amorphous HfO$_2$ with adsorbed O-Ru(EtCp)* (OH density 6.7 per nm²) from the reaction of Ru(EtCp)(dmpd) with O-H* that releases dimethylpentadiene (Hdmpd), H2 adsorbed, surface cell area 1.19 nm², p = 10 Pa by transition-state theory on rev-vdW-DF2//r2SCAN+rVV10 (remark: not checked against measurements; one patch of a glass that a learned potential made; the reference surface relaxed to a lower form) => base-10 logarithm of the equilibrium fractional coverage of the intact adsorbate at 250 °C, without reactions -9.3
bare TiN(100) slab, TiBr4 adsorbed, surface cell area 1.16 nm², p = 10 Pa by transition-state theory on optB88-vdW//r2SCAN+rVV10 (remark: not checked against measurements) => base-10 logarithm of the equilibrium fractional coverage of the intact adsorbate at 250 °C, without reactions 0.0
clean W(110) surface, Mo(CO)6 adsorbed on a full inhibitor layer of trimethoxy(phenyl)silane (bound by SiPh(OMe)3 → SiC9H13O3* + ½ H2; 1.3 per nm²), less one molecule per cell,, surface cell area 1.48 nm², p = 10 Pa by transition-state theory on r2SCAN+rVV10 (remark: not checked against measurements; the adsorbed molecule has taken so much charge that it has all but reacted; with estimated vibrations) => base-10 logarithm of the equilibrium fractional coverage of the intact adsorbate at 250 °C, without reactions 0.0